BEEF-vdW run on Zr2TiAl3 (P63/mmc), (10-10) surface, 9.3 Å film (remark: doubtful: it includes the strain energy of another functional's geometry) finished: specific surface energy = 1.72 J m-2
HSEsol+SOC run on GaRuMg (I4mm), (110) surface, film 9.0 angstroms in thickness (remark: doubtful: it includes the strain energy of another functional's geometry) finished: specific surface energy = 1.79 J m-2
HSE06 run on Nb2S (C2/m), (100) surface, film 13.6 angstroms in thickness (remark: doubtful: it includes the strain energy of another functional's geometry) finished: specific surface energy = 1.07 J m-2
r2SCAN run on Na2KSb (Fm-3m), (110) surface, film 10.9 angstroms in thickness finished: specific surface energy = 0.40 J m-2
LDA run on ZnV4GeC2 (P-6m2), (11-20) surface, film 5.9 angstroms in thickness (remark: doubtful: it includes the strain energy of another functional's geometry) finished: specific surface energy = 3.12 J m-2
r2SCAN run on ZnInScSe3 (Cmcm), (110) surface, film 11.2 angstroms in thickness finished: specific surface energy = 0.43 J m-2
HSE06 run on Ge3C (R-3m), (11-20) surface, 7.3 Å film (remark: doubtful: it includes the strain energy of another functional's geometry) finished: specific surface energy = 0.82 J m-2
PBEsol run on YInSnBr6 (P312), (11-20) surface, 3.7 Å film finished: specific surface energy = 0.19 J m-2
PET-OMat-S (machine-learned potential) run on HfNiSi2 (P4/nmm), (100) surface, 7.3 Å film finished: specific surface energy = 1.83 J m-2
EAM (force field) run on Cu4NiPd (P4/mmm), (110) surface, film 9.4 angstroms in thickness finished: specific surface energy = 1.58 J m-2
PBEsol run on Na2IrO4 (C2/m), (001) surface, 5.2 Å film finished: specific surface energy = 0.38 J m-2
PBEsol run on In3NiPd (P-3m1), (10-10) surface, film 7.7 angstroms in thickness finished: specific surface energy = 1.31 J m-2
vdW-DF2 run on Pt8Cr2V (Immm), (001) surface, film 11.5 angstroms in thickness (remark: doubtful: it includes the strain energy of another functional's geometry) finished: specific surface energy = 1.32 J m-2
r2SCAN+SOC run on ZrY2N3 (P-3m1), (10-10) surface, film 8.7 angstroms in thickness (remark: doubtful: it includes the strain energy of another functional's geometry) finished: specific surface energy = 2.37 J m-2
PBEsol run on NbHfCS (P-6m2), (11-20) surface, film 8.3 angstroms in thickness finished: specific surface energy = 2.41 J m-2
r2SCAN run on Au6PdMg (Fmmm), (110) surface, film 11.7 angstroms in thickness finished: specific surface energy = 0.96 J m-2
HSE06 run on Zn4YSr3 (P4/mmm), (110) surface, film 7.9 angstroms in thickness (remark: doubtful: it includes the strain energy of another functional's geometry) finished: specific surface energy = 0.68 J m-2
BEEF-vdW run on Co3Pt5 (P4/mmm), (110) surface, 3.8 Å film (remark: doubtful: it includes the strain energy of another functional's geometry) finished: specific surface energy = 2.04 J m-2
PBEsol run on TaWAs3 (C2/m), (100) surface, film 16.6 angstroms in thickness finished: specific surface energy = 0.84 J m-2
PET-MAD-S 1.6 (machine-learned potential) run on InFrO2 (I-42d), (110) surface, film 6.7 angstroms in thickness finished: specific surface energy = 0.78 J m-2
SCAN+rVV10 run on Pd2ZrHf3 (P4mm), (110) surface, film 4.6 angstroms in thickness (remark: doubtful: it includes the strain energy of another functional's geometry) finished: specific surface energy = 2.03 J m-2
HSE06 run on CuSnBiSe3 (P21/m), (010) surface, 8.1 Å film finished: specific surface energy = 0.19 J m-2
PBEsol run on Ga4RhSc5 (P4/mmm), (110) surface, film 4.7 angstroms in thickness finished: specific surface energy = 1.41 J m-2
r2SCAN run on Cu2Nb (I4/mmm), (101) surface, film 10.5 angstroms in thickness finished: specific surface energy = 2.15 J m-2
HSE06 run on ZrScN2 (R-3m), (11-20) surface, film 11.2 angstroms in thickness (remark: doubtful: it includes the strain energy of another functional's geometry) finished: specific surface energy = 3.00 J m-2
PBEsol run on ZrCu2Si2 (I4/mmm), (100) surface, 11.2 Å film finished: specific surface energy = 1.96 J m-2
EAM (force field) run on W2Mo (Cmcm), (001) surface, 4.5 Å film finished: specific surface energy = 2.41 J m-2
HSE06 run on PdSrF6 (R-3m), (11-20) surface, film 10.9 angstroms in thickness finished: specific surface energy = 0.17 J m-2
HSE06 run on NiIrCaP2 (I-4m2), (100) surface, film 5.9 angstroms in thickness (remark: doubtful: it includes the strain energy of another functional's geometry) finished: specific surface energy = 0.99 J m-2
HSE06 run on Pd3Ta (P6_3/mmc), (0001) surface, film 11.5 angstroms in thickness (remark: doubtful: it includes the strain energy of another functional's geometry) finished: specific surface energy = 1.78 J m-2
PET-OMat-S (machine-learned potential) run on Al2InNi3 (P4/mmm), (110) surface, film 4.1 angstroms in thickness finished: specific surface energy = 1.31 J m-2
PBEsol+D3 run on GaInCu2Se2Te2 (C2), (100) surface, film 8.8 angstroms in thickness (remark: doubtful: it includes the strain energy of another functional's geometry) finished: specific surface energy = 0.85 J m-2